Zr–N bond cleavage in Zr(OH)₃-NH₂ (a cluster model of the oxidized zirconium nitride surface) by F⁻ in aqueous solution, 3 further explicit waters, etchant at 1 mol/L, a path on which the metal first binds the new group; PBE0-D3(BJ)/SMD//B3LYP-D4 (remark: this method missed its lab check; includes the metal's uptake of water; the metal may hold too few waters); Gibbs energy of the first transition state relative to the separated reactants (Zr-F forms, 25 °C) -34.3 kJ/mol
aqueous cleavage of the Si-C bond of SiF₃-CH₂NH₂ (a cluster model of a low-k film, as made or after a plasma) by F⁻, 3 further explicit waters, etchant at 1 mol/L, associative path; ωB97M-V/SMD//B3LYP-D4 (remark: this method missed its lab check; no saddle was found, so a constrained structure stands in for it); Gibbs energy of the first transition state relative to the separated reactants (Si-O forms and H transfer, 25 °C) 44.8 kJ/mol
aqueous cleavage of the Si-Si bond of SiH(OSiH3)(SiH3)-SiH3 (a cluster model of silicon's native oxide) by OH⁻ with N(CH3)4⁺, 3 further explicit waters, etchant at 1 mol/L, its parts already together, associative path; ωB97M-V/C-PCM//B3LYP-D4 (remark: this method missed its lab check; in ωB97M-V/SMD it lies below a neighboring minimum, so is no barrier from that side); Gibbs energy of the first transition state relative to the separated reactants (Si-O forms and H transfer, 25 °C) 19.3 kJ/mol; Gibbs energy of the third transition state relative to the separated reactants (H transfer, 25 °C) -17.5 kJ/mol
the aqueous cleavage of the In-O bond of [In(OH)3-OSi(OH)3]⁻ (a cluster model of a silicate of In) by H3PO4, 3 further explicit waters, etchant at 1 mol/L, a path on which the metal first binds the new group; LC-ωPBE-D3(BJ)/SMD//B3LYP-D4 (remark: this method missed its lab check; includes the metal's uptake of water; the metal may hold too few waters; forms with a further bridge, which can be much lower, were left out); Gibbs energy of the first transition state relative to the separated reactants (In-O forms and In-O breaks, 25 °C) -35.0 kJ/mol; Gibbs energy of the product complex relative to the separated reactants (25 °C) -59.3 kJ/mol
Ge–Ge bond cleavage in Ge(GeH₃)₂(OH)-GeH₃ (Ge cluster model) by H2O, assisted by NH₃, in aqueous solution, 3 further explicit waters, etchant at 1 mol/L, associative path; r2SCAN-D4/SMD//B3LYP-D4 (remark: this method missed its lab check; in ωB97M-V/SMD it lies below a neighboring minimum, so is no barrier from that side); Gibbs energy of the first transition state relative to the separated reactants (Ge-O forms and H transfer, 25 °C) 44.4 kJ/mol
the aqueous cleavage of the Si-H bond of SiF3-H by NH2O⁻, 3 further explicit waters, etchant at 1 mol/L, associative path; ωB97M-V/C-PCM//B3LYP-D4 (remark: this method missed its lab check; no saddle was found, so a constrained structure stands in for it); Gibbs energy of the first transition state relative to the separated reactants (Si-O forms, 25 °C) 39.9 kJ/mol
the aqueous cleavage of the Si-Si bond of SiH3-SiH3 (a cluster model of silicon) by water, 4 further explicit waters, in pure water, associative path; r2SCAN-D4/SMD//B3LYP-D4 (remark: this method missed its lab check; in ωB97M-V/SMD it lies below a neighboring minimum, so is no barrier from that side); Gibbs energy of the first transition state relative to the separated reactants (Si-O forms and 2 H transfers, 25 °C) 98.0 kJ/mol
Si(SiH₃)₂F-H cluster (silicon model) with its Si-H bond oxidized by H₂O₂ and NH₃ in aqueous solution, 3 further explicit waters, etchant at 1 mol/L, its parts already together, multistep oxidation; ωB97M-V/C-PCM//B3LYP-D4 (remark: this method missed its lab check; no saddle was found, so a constrained structure stands in for it); Gibbs energy of the first transition state relative to the separated reactants (Si-O forms and H transfer, 25 °C) 40.0 kJ/mol
SiHF₂-SiH₃ + H₂O₂ + F⁻ in water, oxidation at the Si-Si bond (cluster model of silicon), 3 further explicit waters, etchant at 1 mol/L, its parts already together, multistep oxidation; ωB97M-V/SMD//B3LYP-D4 (remark: this method missed its lab check; no saddle was found, so a constrained structure stands in for it); Gibbs energy of the first transition state relative to the separated reactants (Si-O forms, 25 °C) 14.3 kJ/mol
SiH(SiH₃)₂-SiH₃ + HO₂⁻ reaction in water (Si–Si bond oxidation, silicon cluster model), no further explicit waters, etchant at 1 mol/L, multistep oxidation; LC-ωPBE-D3(BJ)/SMD//B3LYP-D4 (remark: this method missed its lab check; no saddle was found, so a constrained structure stands in for it; in ωB97M-V/SMD it lies below a neighboring minimum, so is no barrier from that side; with so few waters the separated reactants lie too high, so the etchant seems too reactive); Gibbs energy of the first transition state relative to the separated reactants (Si-O forms, 25 °C) 29.0 kJ/mol
the aqueous cleavage of the Si-O bond of Si(OH)3-OH by acid hydrolysis with H3O⁺, 1 further explicit water, etchant at 1 mol/L, associative path; ωB97M-V/SMD//B3LYP-D4 (remark: this method missed its lab check; in ωB97M-V/SMD it lies below a neighboring minimum, so is no barrier from that side; with so few waters the separated reactants lie too high, so the etchant seems too reactive); Gibbs energy of the first transition state relative to the separated reactants (Si-O forms and H transfer, 25 °C) 55.6 kJ/mol; Gibbs energy of the second transition state relative to the separated reactants (Si-O breaks and H transfer, 25 °C) 55.9 kJ/mol
the aqueous cleavage of the Si-O bond of SiH2(SiH3)-OH (a cluster model of silicon) by acid hydrolysis with H3O⁺, 3 further explicit waters, etchant at 1 mol/L, associative path; ωB97M-V/C-PCM//B3LYP-D4 (remark: this method missed its lab check; in ωB97M-V/SMD it lies below a neighboring minimum, so is no barrier from that side; probably too high, as the hydronium must stay beside the bond); Gibbs energy of the first transition state relative to the separated reactants (Si-O forms and H transfer, 25 °C) 38.3 kJ/mol; Gibbs energy of the second transition state relative to the separated reactants (Si-O breaks and H transfer, 25 °C) 45.4 kJ/mol
Si–Ge oxidation by HO₂⁻(aq) in SiGe modeled as the Si(GeH₃)(OH)₂-GeH₃ cluster, 2 further explicit waters, etchant at 1 mol/L, multistep oxidation; LC-ωPBE-D3(BJ)/SMD//B3LYP-D4 (remark: this method missed its lab check; no saddle was found, so a constrained structure stands in for it); Gibbs energy of the first transition state relative to the separated reactants (Si-O forms, 25 °C) 29.3 kJ/mol
the aqueous cleavage of the Si-O bond of Si(CH3)(OH)2-OH (a cluster model of a low-k organosilicate) by water, 3 further explicit waters, in pure water, associative path; DLPNO-CCSD(T)/CBS//B3LYP-D4 plus ωB97M-V/SMD solvation (remark: this method missed its lab check; in ωB97M-V/SMD it lies below a neighboring minimum, so is no barrier from that side); Gibbs energy of the first transition state relative to the separated reactants (Si-O forms and 2 H transfers, 25 °C) 121.8 kJ/mol; Gibbs energy of the second transition state relative to the separated reactants (Si-O breaks and 2 H transfers, 25 °C) 122.1 kJ/mol
aqueous cleavage of the Si-O bond of Si(OH)₃-OSi(CH₃)₃ (a cluster model of a silylated oxide or low-k film) by H₃PO₄, 3 further explicit waters, etchant at 1 mol/L, associative path; PBE0-D3(BJ)/SMD//B3LYP-D4 (remark: this method missed its lab check; in ωB97M-V/SMD it lies below a neighboring minimum, so is no barrier from that side); Gibbs energy of the first transition state relative to the separated reactants (Si-O forms, 25 °C) 64.8 kJ/mol; Gibbs energy of the fifth transition state relative to the separated reactants (Si-O breaks, 25 °C) 70.8 kJ/mol
Si-Si scission by HF₂⁻(aq) (Si model cluster: Si(SiH₃)(OH)₂-SiH₃), 1 further explicit water, etchant at 1 mol/L, associative path; DLPNO-CCSD(T)/CBS//B3LYP-D4 plus ωB97M-V/SMD solvation (remark: this method missed its lab check; the vibrations don't confirm a saddle; with so few waters the separated reactants lie too high, so the etchant seems too reactive); Gibbs energy of the first transition state relative to the separated reactants (Si-F forms, 25 °C) 47.5 kJ/mol